First-principles data

A surface Ru atom (bonded to H and 9 Ru, and to Cl of the adsorbate; 0.1 Å above the adsorbate-free surface's top heavy atom) beside the adsorbed product of the step SiH2Cl* → SiH2* + Cl* (earlier: SiH2Cl2 dissociates at its bond to Cl) on bare Ru(0001) surface (coverage 0.99 per nm²) was studied in r²SCAN+rVV10 (remark: two H had left the Si atom beforehand, which the equation doesn't show; the product may have lower forms), where its bond length d(Ru-H) equals 1.89 Å, its shortest Ru–Ru bond equals 2.61 Å, its d_max(Ru–Ru) equals 2.77 Å and its bond length between surface Ru and adsorbate Cl equals 2.52 Å.